First-principles data

Within LDA, an ultrathin sheet of ordered Sn0.5Ge0.5S0.25Se0.75 (space group Pm) (2-layer) is found to have a calculated band gap of 0.68 eV.
Within SCC-DFTB (tight binding), a (1 1 0) slab of silicon-II (16.9 Å thick film) is found to have a calculated band gap of 0.00 eV. Measurements on bulk Si (phase not stated) find a band gap of 1.12 eV (indirect, intrinsic).
ordered Zr0.25Ti1.75N (space group Amm2) was studied in PBEsol+SOC, where its density of states within about 0.4 eV of the Fermi level equals 0.533 states/eV per atom.
Within PBE+D3(BJ), an ultrathin sheet of niobium disulfide (space group P6_3/mmc) (1-layer-thick film) is found to have a density of states within about 0.2 eV of the Fermi level of 0.859 states/eV per atom.
The neutral sulfur vacancy (V_S) (site 3 of 3) in ordered MoS1.5Se0.5 (space group P3m1) (24-atom cell, chemical potentials of the pure elements) was studied in PBE+D3(BJ), where its defect formation energy equals 3.44 eV.
Within PBE, an ultrathin sheet of ordered Mg0.5Zn0.5H2O2 is found to have a calculated widest gap near the Fermi level of 2.500 eV and a calculated gap between filled and empty levels of 2.500 eV.
Within PBEsol, PbSiGe2 (space group P-4m2) is found to have a lattice constant a of 4.145 Å, a lattice constant c of 6.013 Å, a density of 6.117 g/cm³, a mean distance to the nearest neighbour of 2.508 Å and a mean distance from Ge to its 4 nearest neighbours of 2.565 Å.
ordered InTe0.5Se0.5 (space group Cm) was studied in r2SCAN+D3(BJ), where its calculated smallest direct gap equals 0.691 eV.
Substitutional aluminum on the zinc site (Al_Zn) (9-fold site) in Zn5In (space group R32) (on 1 of 20 sublattice sites) was studied in PBE (remark: doubtful), where its substitution energy equals 0.30 eV.
Within LDA, SnPtS2Se2 (space group P3m1) is found to have a calculated widest gap near the Fermi level of 0.307 eV and a calculated gap between filled and empty levels of 0.307 eV.
RuNiGeSi (space group P2_1) was studied in PBE (remark: doubtful: it includes the strain energy of another functional's geometry), where its energy of formation equals -0.41 eV per atom.
lithium metathioborate (space group I-42d) was studied in PET-OMAD-S (machine-learned potential), where its energy of formation equals -0.85 eV per atom.